## Cd2MgTe4Zn (space group Cm, #8)
PBE results
lattice constant a: 15.20 Å
lattice constant b: 4.582 Å
lattice constant c: 7.962 Å
density: 5.015 g/cm³
mean distance to the nearest neighbour: 2.764 Å
β of the conventional cell: 99.93 °

## Be4TiV (space group F-43m, #216)
PBEsol results
lattice constant a: 6.275 Å
density: 3.626 g/cm³
mean distance to the nearest neighbour: 2.338 Å
shortest distance from V to its first shell of neighbours: 2.600 Å
longest distance from V to its first shell of neighbours: 2.717 Å

## F3N3Sc4 (space group C2, #5), -1% uniaxial strain along [100]
PBEsol results
lattice constant a: 10.03 Å
lattice constant b: 5.149 Å
lattice constant c: 5.665 Å
density: 3.657 g/cm³
mean distance to the nearest neighbour: 2.061 Å
shortest distance from N to its first shell of neighbours: 2.014 Å

## Mo3S8W (space group Imm2, #44), -0.75% uniaxial strain along [100]
PBE+D3(BJ) results
lattice constant a: 3.126 Å
lattice constant b: 24.19 Å
lattice constant c: 5.465 Å
density: 5.852 g/cm³
mean distance to the nearest neighbour: 2.397 Å
shortest distance from S to its first shell of neighbours: 2.395 Å